DFT results

orthorhombic calcium titanium oxide, Zr_Ti, 1/8 substitution
functional: PET-OMat-S (machine-learned potential)
substitution energy: -0.6 eV

lanthanum cobalt platinum germanide (La2CoPtGe4) (space group Amm2)
functional: r²SCAN
mean atomic volume: 20 A^3/atom

BaZn2Sb2, (100) film, about 13 Å thick (on the ordered crystal's own axes)
functional: optB88-vdW
near-Fermi-level density of states (DOS, window half-width ≈ 0.2 eV): 0.383 states/eV per atom

hafnium niobium carbide (Hf2Nb2C3) (space group P-1), V_C (q = 0) (next to 3 Hf and 3 Nb), 35-site supercell, all Δμ = 0 relative to the elemental phases
functional: PET-OMAD-S (machine-learned potential)
E_f: 2.3 eV

Sr-Ca-Zn compound Sr3Ca4Zn (space group P4/mmm)
functional: HSE
near-Fermi-level density of states (DOS, window half-width ≈ 0.4 eV): 0.934 states/eV per atom

zirconium titanium vanadium nitride (Zr2TiVN4) (space group R3m), (11-20) face, 7.7-Å-thick slab
functional: r2SCAN+D3(BJ)-ATM
workfunction: 3.0 eV

zinc blende aluminium phosphide
functional: PET-MAD-S 1.6 (machine-learned potential)
bulk modulus K: 80 GPa
experiment: bulk modulus = 95 GPa

Ba1 Li2 S1 Se1 Si1 Te2 (space group Cm)
functional: GGA-PBEsol
longitudinal sound velocity v_l (polycrystalline): 3.371 km s⁻¹
transverse elastic wave velocity in the polycrystal: 1.825 km s⁻¹
Θ_D (elastic): 204.1 K